DFT results

## Ni3Au3Ag2 (Fmm2)
EAM (force field) results
bulk modulus: 144 GPa

## SrPt3Ga2 (P6/mmm)
PET-OMAD-S (machine-learned potential) results
shear modulus (Hill average): 63.97 GPa
Young's modulus (Hill average): 165.6 GPa
elastic constant C11: 209.8 GPa
elastic constant C12: 79.67 GPa
elastic constant C13: 92.03 GPa
elastic constant C33: 269.3 GPa

## KLiMg3O4 (Cm)
AFQMC results
cohesive energy: 4.539 eV/atom

## NbMo5 (Cmmm)
PET-OMat-S (machine-learned potential) results
shear modulus (Hill average): 99.23 GPa
Young's modulus (Hill average): 261.0 GPa
Poisson's ratio (Hill average): 0.315
longitudinal speed of sound in a polycrystal: 6.125 km/s
transverse speed of sound in a polycrystal: 3.181 km/s
elastic Debye temperature: 419.2 K

## Al2GeSe (I-42d)
HSE06 hybrid DFT results
remark: doubtful: it includes the strain energy of another functional's geometry
formation energy: -0.43 eV per atom

## SnGe4C (P3m1)
HSE06 hybrid DFT results
density of states within about 0.2 eV of the Fermi level: 0.116 states/eV per atom

## V2Mo3 (R-3m)
GGA-PBEsol results
volume: 14.3 Å³ per atom

## YHgNS (R-3m)
HSE06+D3(BJ) results
electron effective mass: 0.23 electron masses

## W4ZnGeC2 (P-6m2)
TM results
formation energy: 0.10 eV per atom

## Sn4S5Te3 (P3m1)
DFT-LDA results
remark: doubtful: it includes the strain energy of another functional's geometry
formation energy: -0.31 eV per atom

## PoAlGaS4 (I-4)
r2SCAN meta-GGA results
hole mass (harmonic mean over directions): 0.963 m_e
highest zone-centre vibration of the computed cell: 474.6 cm⁻¹
energy of mixing from PoAl2S4 and PoGa2S4 in the I4/m structure: 2.083 meV/atom

## Mg2Zn3Se4Te (Imm2)
r²SCAN+D4 results
remark: doubtful
hole mass (harmonic mean over directions): 0.672 m_e